Q: What does r2SCAN meta-GGA give for orthorhombic Fe2Co3Al [Cmmm, no. 65]?
A: The electric field gradient Vzz at Fe is -0.67 ×10²¹ V/m², the EFG asymmetry (Fe) is 0.90, the electric field gradient Vzz at Al is -0.56 ×10²¹ V/m², the EFG asymmetry (Al) is 0.55, the Al NQCC (absolute value) is 1.97 MHz and the maximum aluminum nuclear quadrupole resonance (NQR) frequency is 0.562 MHz.

Q: What does r2SCAN meta-GGA give for RuIr5 [Cmmm]?
A: The electric field gradient Vzz at Ru is -0.73 ×10²¹ V/m², the EFG asymmetry (Ru) is 0.44, the Ru NQCC (absolute value) is 8.10 MHz and the maximum ruthenium nuclear quadrupole resonance (NQR) frequency is 2.35 MHz.